{"formula": "m-zirconia", "case": "F_O defect, charge 0, spin 1/2, on the O site with 3 Zr at a mean 2.09 Å, about C1 symmetry, nucleus: Zr with 7 O at 2.07 to 2.29 Å, 3.32 Å from the atom with the most spin", "xc": "HSE06 hybrid DFT", "remark": "not checked against measurements", "quadrupole coupling eQVzz/h of ⁹¹Zr [MHz]": -22.0, "field-gradient asymmetry η": 0.18}
{"formula": "amorphous Al2O3 with 7.2 OH per nm²", "case": "MoO2Cl2 adsorbed on a full inhibitor layer of 1-octanethiol (bound by OctSH + OH* → C8H17S* + H2O; 4.5 per nm²), less one molecule per cell,, 1.11 nm² cell", "xc": "r2SCAN+rVV10", "remark": "one patch of a glass that a learned potential made; the slab has a lower form", "shortest distance from the molecule's Mo to an inhibitor's S [Å]": 2.61, "height of the precursor's Mo above the undisturbed layer's top heavy atom [Å]": -6.6, "net Bader charge of the adsorbed molecule [e]": -0.29}
{"formula": "CH3NH adsorbed on Si-terminated CoSi2(111)", "xc": "optB88-vdW//rev-vdW-DF2", "remark": "the same calculation in rev-vdW-DF2 missed its lab check", "formation energy (against CH4(g), NH3(g) and H2(g)) [eV]": -0.03}
{"formula": "amorphous multicomponent oxide with In, Ga and Zn cations in a mole ratio of 1:1:2", "case": "In atom (with a share of the trapped electrons; neighbours O at 2.18, 2.19, 2.31 and 2.32 Å; nearest metal In at 2.89 Å; 3.76 Å from the defect) at interstitial H (charge -1; as a hydroxyl; nearest metals Ga at 2.3 Å, Zn at 2.4 Å, Zn at 2.5 Å, Zn at 2.5 Å and In at 3.1 Å)", "xc": "r2SCAN meta-GGA", "remark": "not checked against measurements; a learned potential made the glass; it may ionize in a larger cell; metals trap two of the electrons, and in HSE06 such forms are almost never as stable as charge +1; without the cell's charged background, about 0.2 eV higher per unit of positive charge; with the core hole its sign may differ", "initial-state In 1s binding-energy shift (relative to its element's mean in the defect-free film) [eV]": 0.04, "initial-state In 1s binding-energy shift (relative to the same atom without the defect) [eV]": 0.12}
{"formula": "a-InGaZnO4 (cooling rate 3 K/ps)", "case": "Zn atom (bonded to 4 O; 2.68 Å from the defect) at an O vacancy (charge +2; the missing O was bonded to 2 Ga and 1 Zn; nearest metals Ga at 1.9 Å, Ga at 2.0 Å, Zn at 2.7 Å, Zn at 2.8 Å and Zn at 3.2 Å)", "xc": "HSE06 on r2SCAN geometries", "remark": "such values missed their lab check; a learned potential made the glass", "quadrupole coupling C_Q of ⁶⁷Zn [MHz]": 30.0}
{"formula": "GaN (wurtzite), Zn content 25% and Hf content 25% of cation sites", "case": "cell and ions relaxed to zero stress, single Ga24Zn12Hf12N48 SQS cell", "xc": "HSE06 hybrid DFT", "remark": "this method missed its lab check", "calculated band gap (counting any defect levels) [eV]": 2.5}
{"formula": "bare Ru(0001) surface", "case": "N atom (bonded to N and C, and to 2 Ru of the surface) of intact adsorbed benzotriazole, θ = 0.99 nm⁻²", "xc": "r2SCAN ΔSCF on r2SCAN+rVV10 geometries", "remark": "not checked against measurements", "core-level N 1s binding-energy shift (relative to N bonded to N and C in gaseous benzotriazole, after adding the adsorbate-free surface's work function) [eV]": -1.27, "initial-state part of the N 1s shift (relative to N bonded to N and C in gaseous benzotriazole, after adding the adsorbate-free surface's work function) [eV]": 2.52, "final-state (screening) part of the N 1s shift (relative to N bonded to N and C in gaseous benzotriazole, after adding the adsorbate-free surface's work function) [eV]": -3.79}
{"formula": "wurtzite Al0.67Sc0.33N(0001) thin-film capacitor with its top and bottom Ta(111) electrodes shorted together", "case": "8 cation planes thick, ordered alloy with zigzag chains of the rarer cation, bcc Ta strained to fit the film, single domain", "xc": "RPBE on r2SCAN+rVV10 geometries", "remark": "the same calculation in r2SCAN+rVV10 missed its lab check; the electrode is strained by up to 5.3%; an electrode reconstructed; an interface reacted; includes any change in the interface's bonding", "change in the electron barrier on polarization switching (pointing away from the electrode minus toward it) [eV]": 0.44}
{"formula": "ferroelectric lithium tantalate", "case": "H_i defect, μi = μi(pure element) for every species", "xc": "r2SCAN with HSE06 band edges", "remark": "a lower state may be missing; not checked against measurements", "formation energy with Fermi level in mid gap [eV]": -0.53, "most stable charge with Fermi level in mid gap [e]": 1}
{"formula": "amorphous multicomponent oxide with In, Ga and Zn cations in a mole ratio of 2:2:1", "case": "In atom (bonded to 5 O and 1 H; to 5 O without the defect; 1.86 Å from the defect) at interstitial H (charge -1; as H on metal; nearest metals Ga at 1.8 Å, In at 1.9 Å, Ga at 2.8 Å, In at 3.1 Å and In at 3.3 Å)", "xc": "LAK on r2SCAN geometries", "remark": "such values missed their lab check, which had only other elements; a learned potential made the glass; usually not the lowest form at this charge", "quadrupole coupling C_Q of ¹¹⁵In [MHz]": -232}
{"formula": "missing gallium atom with 3 added H near the interface of amorphous Al2O3 on amorphous InGa3Zn2O8", "case": "a-InGa3Zn2O8 side of interface 1, d = 2.2 Å", "xc": "HSE06 hybrid DFT", "remark": "one site in one model; a metastable level; includes a wider rearrangement of the stack; this method missed its lab check", "transition level above valence band of amorphous InGa3Zn2O8 (+2/+1) [eV]": 1.83}
{"formula": "a single Cu adatom at an A step (with a square microfacet) of Al(111)", "xc": "transition-state theory on RPBE with r2SCAN+rVV10's prefactor", "remark": "the same calculation in r2SCAN+rVV10 missed its lab check on barriers; the prefactor is assumed, and may be tenfold off; only a scale, as the barrier is under 3 kT", "rate per path of descending the step by exchange (25 °C) [s⁻¹]": 1.6e+12, "rate per path of descending the step by exchange (100 °C) [s⁻¹]": 1.8e+12, "rate per path of descending the step by exchange (250 °C) [s⁻¹]": 2e+12, "rate per path of descending the step by exchange (400 °C) [s⁻¹]": 2.1e+12}